crystal  case  theory  remark  O 1s binding energy relative to the average for oxygen in the defect-free film [eV]
low-density amorphous InGaZnO<sub>4</sub> (5.24 g/cm³)  O atom (neighbours Ga at 1.85 Å (which has 4 O), In at 2.06 Å (4 O), In at 2.10 Å (4 O); 2.82 Å from the defect) at an O vacancy holding one H (charge -1; as H on metal; the missing O was bonded to 1 In and 2 Zn; nearest metals In at 1.7 Å, Zn at 1.8 Å, Zn at 1.9 Å, Zn at 2.5 Å and Zn at 3.2 Å)  HSE06 ΔSCF on r2SCAN geometries  not checked against measurements; a learned potential made the glass; metals trap two of the electrons, and in HSE06 such forms are almost never as stable as charge +1; without the cell's charged background, about 0.2 eV higher per unit of positive charge  0.33